First-principles data

MoMn₃Ga₂C₂ in P3m1, #156 by r²SCAN => mean Bader basin volume V_Bader of Mo 13.5 Å3, mean Bader basin volume V_Bader of Mn 9.9 Å3, mean Bader basin volume V_Bader of Ga 16.3 Å3, mean Bader basin volume V_Bader of C 9.4 Å3
Cs₂LiYAt₆ in Fm3̄m, #225 by r²SCAN+rVV10 => ΔH_f -1.42 eV/atom